First-principles data

Task: estimate the MACE-MPA-0 (machine-learned potential) result for ScPt<sub>5</sub> (space group P6/mmm).
Answer: elastic constant C44 45.62 GPa, highest zone-centre vibration of the computed cell 245.8 cm⁻¹, Poisson's ratio (Hill average) 0.361, longitudinal speed of sound in a polycrystal 4.125 km/s, transverse speed of sound in a polycrystal 1.926 km/s and elastic Debye temperature 246.8 K

Task: estimate the DFT-PBEsol result for Pb<sub>3</sub>Sn<sub>2</sub>SSe<sub>4</sub> (space group I4/mmm).
Answer: elastic constant C44 14.91 GPa, Poisson's ratio (Hill average) 0.284, longitudinal speed of sound in a polycrystal 3.540 km/s, transverse speed of sound in a polycrystal 1.945 km/s and elastic Debye temperature 215.3 K

Q: What does PET-MAD-S 1.6 (machine-learned potential) give for Mg<sub>3</sub>Zn<sub>2</sub>Sn (space group P4/mmm)?
A: The elastic constant C44 is 14.87 GPa, the Poisson's ratio (Hill average) is 0.353, the longitudinal speed of sound in a polycrystal is 3.851 km/s, the transverse speed of sound in a polycrystal is 1.834 km/s and the elastic Debye temperature is 228.5 K.

Q: What does PET-OMat-S (machine-learned potential) give for WRu<sub>3</sub>CoSi<sub>5</sub> (space group P4mm)?
A: The elastic constant C44 is 83.25 GPa, the Poisson's ratio (Hill average) is 0.333, the longitudinal speed of sound in a polycrystal is 6.172 km/s, the transverse speed of sound in a polycrystal is 3.092 km/s and the elastic Debye temperature is 443.4 K.

Q: What does SevenNet-0 (machine-learned potential) give for TaTi<sub>2</sub>Nb<sub>12</sub> (space group I4/m)?
A: The elastic constant C44 is 3.51 GPa, the highest zone-centre vibration of the computed cell is 158.7 cm⁻¹, the energy of mixing from TiNb4 and TaNb4 in the I4/m structure is 2.175 meV/atom, the Poisson's ratio (Hill average) is 0.476, the longitudinal speed of sound in a polycrystal is 4.549 km/s and the transverse speed of sound in a polycrystal is 0.973 km/s.

Task: estimate the EAM (force field) result for Fe<sub>5</sub>Pt<sub>4</sub> (space group I4/mmm).
Answer: elastic constant C44 85.92 GPa, Poisson's ratio (Hill average) 0.383, longitudinal speed of sound in a polycrystal 4.048 km/s, transverse speed of sound in a polycrystal 1.761 km/s and elastic Debye temperature 254.8 K

Task: estimate the PET-OMat-S (machine-learned potential) result for YCuP (space group P-6m2).
Answer: elastic constant C44 72.32 GPa, Poisson's ratio (Hill average) 0.207, longitudinal speed of sound in a polycrystal 5.977 km/s, transverse speed of sound in a polycrystal 3.632 km/s and elastic Debye temperature 458.9 K

Q: What does PET-OMat-S (machine-learned potential) give for LaPt<sub>4</sub>Ni (space group P6/mmm)?
A: The elastic constant C44 is 73.07 GPa, the Poisson's ratio (Hill average) is 0.310, the longitudinal speed of sound in a polycrystal is 4.206 km/s, the transverse speed of sound in a polycrystal is 2.209 km/s and the elastic Debye temperature is 280.5 K.

Task: estimate the MACE-MPA-0 (machine-learned potential) result for MnIrSi<sub>2</sub> (space group C2/m).
Answer: elastic constant C44 76.71 GPa, Poisson's ratio (Hill average) 0.363, longitudinal speed of sound in a polycrystal 5.600 km/s, transverse speed of sound in a polycrystal 2.594 km/s and elastic Debye temperature 381.1 K

Q: What does PET-OMat-S (machine-learned potential) give for Ni5Pt4 (space group I4/mmm)?
A: The elastic constant C44 is 107.0 GPa, the highest zone-centre vibration of the computed cell is 246.0 cm⁻¹, the Poisson's ratio (Hill average) is 0.331, the longitudinal speed of sound in a polycrystal is 4.599 km/s, the transverse speed of sound in a polycrystal is 2.311 km/s and the elastic Debye temperature is 327.6 K.

Task: estimate the PET-OMat-S (machine-learned potential) result for Mn<sub>5</sub>Te<sub>6</sub> (space group R-3).
Answer: elastic constant C44 28.02 GPa, highest zone-centre vibration of the computed cell 189.8 cm⁻¹, Poisson's ratio (Hill average) 0.251, longitudinal speed of sound in a polycrystal 3.245 km/s, transverse speed of sound in a polycrystal 1.871 km/s and elastic Debye temperature 214.8 K

Task: estimate the PET-MAD-S 1.6 (machine-learned potential) result for FrLiZnPo<sub>2</sub> (space group I-4m2).
Answer: elastic constant C44 13.91 GPa, Poisson's ratio (Hill average) 0.217, longitudinal speed of sound in a polycrystal 2.411 km/s, transverse speed of sound in a polycrystal 1.449 km/s and elastic Debye temperature 146.2 K